Simulation summary

Within HSE06 on r²SCAN geometries, a Ga atom (bonded to 4 O; 3.10 Å from the defect) at an O vacancy (charge +2; the missing O was bonded to 1 In, 1 Ga and 1 Zn; nearest metals Zn at 2.0 Å, Ga at 2.3 Å, In at 2.5 Å, Ga at 3.1 Å and Ga at 3.3 Å) in amorphous InGaZnO4 (a-InGaZnO4) (remark: such values missed their lab check; a learned potential made the glass; the sign means little, as η is near 1) is found to have a quadrupole coupling C_Q of ⁷¹Ga of 14.9 MHz.